Computed values

According to DFT-HSE06, a (110) surface slab of SnPd (about 10 Å thick) (remark: doubtful) has a DOS near EF (about ±0.2 eV) of 0.263 states/eV per atom. At the OFR2 level, the (001) surface of ε-InAu3 (20.5 Å film) shows a DOS near EF (about ±0.2 eV) of 0.299 states/eV per atom. According to r2SCAN+rVV10, the (110) surface of FeNi2 in I4/mmm (7.0 Å film) has a DOS near EF (about ±0.2 eV) of 0.872 states/eV per atom, a DOS spin polarization near EF of -67.21 % and a maximum spin magnetic moment on a single atom of 3.221 μB. At the WC level, the (110) surface of tetragonal GaRu2W in P4/mmm (8.4 Å film) shows a DOS near EF (about ±0.2 eV) of 0.752 states/eV per atom. According to optB88-vdW, MgYRh in P-62m has a DOS near EF (about ±0.2 eV) of 0.576 states/eV per atom. At the DFT-PBEsol level, the (010) surface of Hf3Rh2PdGaAl2 in Amm2 (6.2 Å film) shows a DOS near EF (about ±0.2 eV) of 1.039 states/eV per atom. At the DFT (LDA) level, the (10-10) surface of hexagonal Bi2In6Ni in P-62m (20.6 Å film) (remark: doubtful) shows a DOS near EF (about ±0.2 eV) of 0.447 states/eV per atom. At the r2SCAN+D3(BJ) level, the (10-10) surface of hexagonal Pt2IrY3Mg3 in P-62m (6.3 Å film) (remark: doubtful) shows a DOS near EF (about ±0.2 eV) of 0.633 states/eV per atom. According to MS-B86bl, the (100) surface of monoclinic SnGe3 in P2/m (20.5 Å film, hydrogen-capped) has a DOS near EF (about ±0.2 eV) of 0.022 states/eV per atom. At the DFT-HSE06 level, the (10-10) surface of rhombohedral InAu3Mg4 in R-3m (5.4 Å film) (remark: doubtful: the cells may differ in a second way, such as a distortion that only some of them made, so their differences needn't come from the stated change) shows a DOS near EF (about ±0.2 eV) of 0.342 states/eV per atom. At the DFT-r2SCAN level, the (11-20) surface of rhombohedral AlCu2Ca in R3m (8.3 Å film) shows a DOS near EF (about ±0.2 eV) of 0.631 states/eV per atom. According to WC, the (101) surface of tetragonal Mn5Nb4Ta in P4/mmm (11.9 Å film) has a DOS near EF (about ±0.2 eV) of 0.826 states/eV per atom. At the DFT-PBEsol level, a (010) surface slab of AgF2 (about 11 Å thick, with I for the outermost F) shows a DOS near EF (about ±0.2 eV) of 0.632 states/eV per atom. At the DFT-HSE06 level, a (001) surface slab of Ir2Mo (about 11 Å thick ({0001} on the underlying hexagonal axes)) shows a DOS near EF (about ±0.2 eV) of 0.688 states/eV per atom. According to rev-vdW-DF2, the (101) surface of L10 RhV (8.7 Å film) has a DOS near EF (about ±0.2 eV) of 1.255 states/eV per atom. At the DFT-r2SCAN level, the (001) surface of MgScNi in Cmcm (5.7 Å film) shows a DOS near EF (about ±0.2 eV) of 0.756 states/eV per atom. According to r2SCAN+D3(BJ)-ATM, LaPdSi in I41md has a DOS near EF (about ±0.2 eV) of 0.554 states/eV per atom. At the WC level, the (10-10) surface of hexagonal SnY2C in P63/mmc (6.2 Å film) shows a DOS near EF (about ±0.2 eV) of 0.823 states/eV per atom. At the DFT-HSE06 level, the (100) surface of orthorhombic InNiMg in Pnma (17.0 Å film) shows a DOS near EF (about ±0.2 eV) of 0.430 states/eV per atom. According to DFT-PBEsol, the (100) surface of CaAgCuSi2 in I-4m2 (6.2 Å film) has a DOS near EF (about ±0.2 eV) of 0.343 states/eV per atom. At the DFT-PBEsol level, the (11-20) surface of HfNbWC3 in P3m1 (6.3 Å film) shows a DOS near EF (about ±0.2 eV) of 0.471 states/eV per atom. According to optB88-vdW, tetragonal VTa8 in I4/mmm has a DOS near EF (about ±0.2 eV) of 1.412 states/eV per atom. At the DFT-HSE06 level, the (110) surface of cubic InZnRhZr in F-43m (9.1 Å film) shows a DOS near EF (about ±0.2 eV) of 0.498 states/eV per atom. At the TM level, the (100) surface of tetragonal Ru3W in I4/mmm (9.5 Å film) shows a DOS near EF (about ±0.2 eV) of 0.994 states/eV per atom.